DFT results

transition-state theory on HSE06-D3(BJ)//r2SCAN+rVV10 gives the reaction O-H* + Ru(tmm)(CO)3 → O-Ru(CO)3(tmm·H)* (Ru(tmm)(CO)3 = tricarbonyl(trimethylenemethane)ruthenium) at a full inhibitor layer of octylphosphonic acid (bound by OctPO3H2 + OH* → PC8H18O3* + H2O; 4.1 per nm²), less one molecule per cell, on amorphous SiO2 with 4.1 OH per nm² (1.45 nm² cell, gas at 10 Pa) (remark: not checked against measurements; an unconfirmed saddle; one patch of a glass that a learned potential made; the product can fall back, so it assumes a further step that takes 1 s; the reference layer relaxed to a lower form; the slab has a lower form; with estimated vibrations) a log10 of the net turnover frequency in s⁻¹ at 150 °C, neglecting competing reactions of -28.9, a log10 of the net turnover frequency in s⁻¹ at 250 °C, neglecting competing reactions of -26.2 and a log10 of the net turnover frequency in s⁻¹ at 350 °C, neglecting competing reactions of -24.2.